Simulation summary

PET-OMat-S (machine-learned potential) run on BaY3Ru (P63/mmc), neutral Y vacancy, 30-atom cell, from the pure elements finished: formation energy = 1.99 eV
r2SCAN meta-GGA run on titanium aluminide (Pmma, No. 51), Mo_{Ti} (next to 6 Al and 6 Ti), sublattice concentration 1/16 finished: unit-cell edge length a = 5.825 Å, b-axis length = 3.863 Å, cell length c = 5.738 Å, average distance from the dopant site to its 12 nearest neighbors = 2.809 Å, volume change per atom = -0.666 %
r2SCAN meta-GGA run on AgAuK2O4 (Amm2, No. 38), neutral V_{O} (site 1 of 2), vs. pure elements, 32 atoms/cell finished: formation energy = 1.83 eV
HSE06 hybrid DFT run on Al2In3P5(010) surface (Cm, No. 8), 6.1 Å thick finished: mean NN distance = 2.401 Å, distance between the top and bottom atomic planes of the slab = 4.554 Å, minimum nearest-neighbour distance = 2.316 Å